Calculated properties

1. gas-phase reaction Co(allyl)(CO)3 → Co(CO)3 + allyl: PBE0-D3(BJ) shortest Co-C distance to the leaving ligand in the reactant 1.987 Å, longest Co-C contact to the leaving ligand before dissociation, in the reactant 2.070 Å, cumulative Wiberg-Mayer bond order of the leaving ligand to the remaining fragment 1.12, Q_Bader(L), L = leaving ligand, reactant geometry -0.12 e, vertical electronic dissociation energy (unrelaxed fragments) 325 kJ/mol